Calculated properties

Formula & Space group & System & observed & Functional & Remark & Result \\
\hline
ScHfAu4 & C2/m & - & - & DFT-PBEsol & - & density of electronic states g(E) within roughly 0.2 eV on either side of the Fermi level 0.219 states/eV per atom \\
orthorhombic La$_{2}$O$_{3}$ & Pnma & (100)-plane biaxial strain: +0.5% & unstrained La2O3 (P-3m1): band gap 5.4 eV & r2SCAN+D3(BJ) & - & theoretical electronic band gap 2.93 eV \\
TiCrSb & Pnma & - & - & mBEEF & doubtful: it includes the strain energy of another functional's geometry & formation enthalpy -0.24 eV per atom \\
orthorhombic SrCuInS$_{3}$ & Cmcm & uniaxially strained by -1.5% along [001], zero transverse strain & - & DFT-r2SCAN & - & avg. NN distance r$_{NN}$ 2.494 angstrom; shortest Cu–X distance (X in the first shell) 2.325 angstrom; largest Cu–ligand distance in the first coordination shell 2.368 angstrom \\
Cd3HgS4 & R3m & +3% biaxial strain in the (11-20) plane & - & DFT-HSE06 & - & theoretical electronic band gap 1.25 eV \\
orthorhombic ordered Sc$_{0.625}$Ga$_{0.375}$N & Cmm2 & - & - & DFT-PBEsol & - & average volume per atom 10.6 Å³ per atom \\
tetragonal Lu$_{2}$BiO$_{2}$ & I4/mmm & P = 4 GPa & Lu2BiO2 (ThCr2Si2 type, I4/mmm) at ambient pressure: band gap 0 eV (a metal, no gap) & DFT-HSE06 & - & theoretical electronic band gap 0.00 eV \\
orthorhombic NiCo$_{2}$Ge$_{2}$ & Pmma & - & - & vdW-DF3-opt1 & - & average volume per atom 12.2 Å³ per atom \\
tetragonal TiFeGa & I4mm & - & - & DFT-PBEsol & - & density of electronic states g(E) within roughly 0.2 eV on either side of the Fermi level 0.561 states/eV per atom; mean magnitude of the group velocity on the Fermi surface 1.968 10⁵ m/s; spin polarization ratio near the Fermi energy 25.62 %; modulus of rigidity (Hill average) 69.41 GPa; isotropic Young's modulus in the Voigt–Reuss–Hill (VRH) scheme 182.1 GPa; elastic stiffness constant C$_{11}$ 219.1 GPa \\
Mn3CoGa4 & P4/mmm & +1% biaxial strain in the (110) plane & - & DFT-PBEsol & - & cell parameter a 2.723 angstrom; unit-cell parameter c 13.75 angstrom; mass per unit volume 8.189 g/cc; avg. NN distance r$_{NN}$ 2.549 angstrom; shortest Ga–X distance (X in the first shell) 2.461 angstrom; largest Ga–ligand distance in the first coordination shell 2.723 angstrom \\
orthorhombic Al$_{3}$N$_{2}$P & Cmc2$_{1}$ & with the lattice vectors of Ga$_{3}$N$_{2}$P & - & DFT-HSE06 & - & theoretical electronic band gap 3.63 eV \\
rhombohedral PtZnPb$_{2}$O$_{6}$ & R3 & R3 ordering, 74% unlike pairs & - & DFT-PBEsol & - & average volume per atom 15.0 Å³ per atom \\
cubic Ag$_{7}$Cu & Fm$\bar{3}$m & - & - & SevenNet-0 (machine-learned potential) & - & aggregate compressional wave velocity V$_{P}$ 3.439 km s⁻¹; transverse sound velocity v$_{t}$ of the polycrystalline aggregate 1.310 km s⁻¹; θ$_{D}$ from elastic constants 170.8 K \\
1T-VSe$_{2}$ & - & P = 0.5 GPa & - & HSE06+D3(BJ) & - & average volume per atom 18.8 Å³ per atom \\
orthorhombic Zr$_{3}$Pd$_{2}$Si$_{3}$ & Cmcm & - & - & DFT-r2SCAN & - & density of electronic states g(E) within roughly 0.4 eV on either side of the Fermi level 0.396 states/eV per atom \\
rhombohedral Cr$_{2}$Ti$_{3}$Hf$_{2}$N$_{7}$ & R3m & - & - & PET-OMat-S (machine-learned potential) & - & average volume per atom 9.9 Å³ per atom \\